| Crystal | Space group | Case | Functional | Remark | Result |
|---|---|---|---|---|---|
| ZnAlPSe | #160 | at a temperature of 300 K | r2SCAN | - | lattice thermal conductivity (κl) along [100] 27 W/(m·K); lattice thermal conductivity κl in the b direction 27 W/(m·K); lattice thermal conductivity κl in the c direction 20 W/(m·K) |
| DyP₅ | #11 | at a temperature of 600 K | r2SCAN | - | lattice component of thermal conductivity (κl) 3.7 W/(m·K); κL (isotopically pure) 3.7 W/(m·K); lattice thermal conductivity including grain-boundary scattering (100 nm grains) 2.4 W/(m·K); lattice thermal diffusivity (D_lat) 1.9 mm²/s; isochoric heat capacity per unit volume 1.95 MJ/(m³ K); mode-heat-capacity-weighted average anharmonic linewidth as a percentage of frequency 2.1 |
| HgZnSe₂ | #31 | at a temperature of 300 K | r2SCAN+rVV10 | - | lattice component of thermal conductivity (κl) 0.81 W/(m·K); κL (isotopically pure) 0.81 W/(m·K); lattice thermal conductivity including grain-boundary scattering (100 nm grains) 0.67 W/(m·K); lattice thermal diffusivity (D_lat) 0.51 mm²/s; isochoric heat capacity per unit volume 1.57 MJ/(m³ K); mode-heat-capacity-weighted average anharmonic linewidth as a percentage of frequency 5.4 |
| YCrIrO₆ | #163 | at a temperature of 300 K | r2SCAN+U | - | lattice component of thermal conductivity (κl) 7.8 W/(m·K); κL (isotopically pure) 7.8 W/(m·K); lattice thermal conductivity including grain-boundary scattering (100 nm grains) 5.1 W/(m·K); lattice thermal diffusivity (D_lat) 3.0 mm²/s; isochoric heat capacity per unit volume 2.60 MJ/(m³ K); mode-heat-capacity-weighted average anharmonic linewidth as a percentage of frequency 1.2 |
| SrFe₂(P₂O₇)₂ | #2 | at a temperature of 300 K | r2SCAN+U | - | lattice component of thermal conductivity (κl) 2.6 W/(m·K); κL (isotopically pure) 2.6 W/(m·K); lattice thermal conductivity including grain-boundary scattering (100 nm grains) 2.2 W/(m·K); lattice thermal diffusivity (D_lat) 1.2 mm²/s; isochoric heat capacity per unit volume 2.19 MJ/(m³ K); mode-heat-capacity-weighted average anharmonic linewidth as a percentage of frequency 2.3 |
| NiFeO(PO₄) | #62 | at a temperature of 600 K | r2SCAN+U | - | lattice component of thermal conductivity (κl) 2.6 W/(m·K); κL (isotopically pure) 2.6 W/(m·K); lattice thermal conductivity including grain-boundary scattering (100 nm grains) 2.3 W/(m·K); lattice thermal diffusivity (D_lat) 0.78 mm²/s; isochoric heat capacity per unit volume 3.38 MJ/(m³ K); mode-heat-capacity-weighted average anharmonic linewidth as a percentage of frequency 5.0 |
| Ba₂Y(CO₃)₂F₃ | #60 | at a temperature of 300 K | r2SCAN | - | lattice component of thermal conductivity (κl) 1.6 W/(m·K); κL (isotopically pure) 1.7 W/(m·K); lattice thermal conductivity including grain-boundary scattering (100 nm grains) 1.4 W/(m·K); lattice thermal diffusivity (D_lat) 0.76 mm²/s; isochoric heat capacity per unit volume 2.15 MJ/(m³ K); mode-heat-capacity-weighted average anharmonic linewidth as a percentage of frequency 3.1 |
| Tb₃Si₂S₈I | #15 | at a temperature of 300 K | r2SCAN | - | lattice thermal conductivity (κl) along [100] 0.60 W/(m·K); lattice thermal conductivity κl in the b direction 0.81 W/(m·K); lattice thermal conductivity κl in the c direction 0.88 W/(m·K) |
| Cu₂MgMnS₄ | #121 | at a temperature of 300 K | r2SCAN | metallic, and in good metals electrons carry most of the heat; the lattice part leaves out scattering by electrons, so may be too high | lattice component of thermal conductivity (κl) 8.4 W/(m·K); κL (isotopically pure) 8.5 W/(m·K); lattice thermal conductivity including grain-boundary scattering (100 nm grains) 4.3 W/(m·K); lattice thermal diffusivity (D_lat) 4.3 mm²/s; isochoric heat capacity per unit volume 1.94 MJ/(m³ K); mode-heat-capacity-weighted average anharmonic linewidth as a percentage of frequency 2.2 |
| Cs₂LiScCl₆ | #166 | at a temperature of 300 K | r2SCAN+rVV10 | - | lattice thermal conductivity (κl) along [100] 0.69 W/(m·K); lattice thermal conductivity κl in the b direction 0.69 W/(m·K); lattice thermal conductivity κl in the c direction 0.68 W/(m·K) |
| Sc₂S₃ | #62 | at a temperature of 600 K | r2SCAN | - | lattice thermal conductivity (κl) along [100] 1.7 W/(m·K); lattice thermal conductivity κl in the b direction 1.2 W/(m·K); lattice thermal conductivity κl in the c direction 1.3 W/(m·K) |
| LaYO₂Se | #11 | at a temperature of 300 K | r2SCAN | - | lattice component of thermal conductivity (κl) 5.7 W/(m·K); κL (isotopically pure) 5.8 W/(m·K); lattice thermal conductivity including grain-boundary scattering (100 nm grains) 4.1 W/(m·K); lattice thermal diffusivity (D_lat) 3.2 mm²/s; isochoric heat capacity per unit volume 1.77 MJ/(m³ K); mode-heat-capacity-weighted average anharmonic linewidth as a percentage of frequency 1.7 |
| La₂ScGaO₆ | #14 | at a temperature of 300 K | r2SCAN | - | lattice thermal conductivity (κl) along [100] 5.2 W/(m·K); lattice thermal conductivity κl in the b direction 4.0 W/(m·K); lattice thermal conductivity κl in the c direction 5.1 W/(m·K) |
| AgSi₂BO₆ | #15 | at a temperature of 300 K | r2SCAN | - | lattice component of thermal conductivity (κl) 4.1 W/(m·K); κL (isotopically pure) 4.1 W/(m·K); lattice thermal conductivity including grain-boundary scattering (100 nm grains) 3.8 W/(m·K); lattice thermal diffusivity (D_lat) 1.9 mm²/s; isochoric heat capacity per unit volume 2.15 MJ/(m³ K); mode-heat-capacity-weighted average anharmonic linewidth as a percentage of frequency 3.1 |
| Cu₂InGaSe₄ | #121 | at a temperature of 300 K | r2SCAN | - | lattice component of thermal conductivity (κl) 6.9 W/(m·K); κL (isotopically pure) 6.9 W/(m·K); lattice thermal conductivity including grain-boundary scattering (100 nm grains) 2.7 W/(m·K); lattice thermal diffusivity (D_lat) 4.0 mm²/s; isochoric heat capacity per unit volume 1.71 MJ/(m³ K); mode-heat-capacity-weighted average anharmonic linewidth as a percentage of frequency 2.8 |
| PdSeO₃ | #11 | at a temperature of 600 K | r2SCAN+rVV10 | - | lattice thermal conductivity (κl) along [100] 5.3 W/(m·K); lattice thermal conductivity κl in the b direction 5.0 W/(m·K); lattice thermal conductivity κl in the c direction 1.6 W/(m·K) |